Simulation summary

Compound; Space group; System; Functional; Remark; Surface energy σ [J m-2]
TiNbO4; I-4m2; (100) surface, 5.9 Å film; r2SCAN; -; 0.86
Ga4PAs2Sb(010); Cm; 4.1 Å film; PET-OMAD-S (machine-learned potential); -; 0.54
NaCl-type ScP(001); -; 8.0 Å film; PBE; -; 0.76
alpha-PbO2-type SnO2; Pbcn; (010) surface, 8.7 Å film; PET-MAD-S 1.6 (machine-learned potential); -; 1.60
MnP-type ZrTe(010); -; 7.6 Å film; PBE; -; 0.88
tetragonal SrC2; I4/mmm; (110) surface, 5.8 Å film; PBEsol; doubtful: it includes the strain energy of another functional's geometry; 0.39
CoNiGe2; Pmc21; (010) surface, 17.9 Å film; MACE-MPA-0 (machine-learned potential); -; 1.83
SrBa4(100); I4/m; 10.8 Å film; PBE; -; 0.60
Cu2CeGe2(100); I4/mmm; 8.2 Å film; PBEsol; -; 1.64
ReW2(001); Fmmm; 13.3 Å film; EAM (force field); -; 2.50
Nb2WCrN2; P4mm; (110) surface, 6.5 Å film; PBE; doubtful; 2.24
L12 Fe3Ge(111); -; 6.2 Å film; LDA; doubtful: it includes the strain energy of another functional's geometry; 2.05
SnGe4C(11-20); P3m1; 7.8 Å film; PBE+rVV10L; doubtful: it includes the strain energy of another functional's geometry; 0.47
rhombohedral Sb; R-3m; (11-20) surface, 6.6 Å film; PBE+D4; doubtful: it includes the strain energy of another functional's geometry; 0.66
Mg3Zn2O5; C2/m; (100) surface, 13.1 Å film; SevenNet-0 (machine-learned potential); -; 2.25
AgYCs2F6(110); Fm-3m; 6.6 Å film; PBE; -; 0.22
Ti3HfN4(010); C2/m; 7.6 Å film; r2SCAN; -; 2.97
GaIn2SbAs2(11-20); P3m1; 4.4 Å film; revPBE+D3(BJ); doubtful: it includes the strain energy of another functional's geometry; 0.62
rutile GeO2(101); -; 12.1 Å film; r2SCAN; -; 1.77
GaAlAs2(010); Cm; 17.9 Å film; LDA; -; 0.77
Pb5S4Se(11-20); R-3m; 6.4 Å film; PBE; -; 0.51
Mo2W(110); I4/mmm; 8.9 Å film; PET-OMat-S (machine-learned potential); -; 2.93
TaIrSi2; Pmn21; (100) surface, 8.3 Å film; PBEsol; doubtful: it includes the strain energy of another functional's geometry; 1.57
InAlNSb; P3m1; (11-20) surface, 7.8 Å film; CHGNet 0.3.0 (machine-learned potential); -; 0.19
CoNi2Si6; P-3m1; (10-10) surface, 6.5 Å film; PBE; doubtful: it includes the strain energy of another functional's geometry; 1.58
WSiGe(010); Pmmn; 8.1 Å film; MACE-MPA-0 (machine-learned potential); -; 1.71
Zr3N2(0001); R-3c; 7.9 Å film; PET-MAD-S 1.6 (machine-learned potential); -; 2.58
Cu2BaAs2(101); I4/mmm; 11.8 Å film; PBEsol+D3; doubtful: it includes the strain energy of another functional's geometry; 1.02
TiSiC2; P63mc; (10-10) surface, 8.4 Å film; MACE-MPA-0 (machine-learned potential); -; 1.91
HfSiSe(100); P4/nmm; 8.9 Å film; PBE; -; 1.72
FeNi(11-20); R-3m; 5.0 Å film; PBE; -; 2.22
CdMgTe2(11-20); P3m1; 9.2 Å film; PBE+D4; doubtful: it includes the strain energy of another functional's geometry; 0.38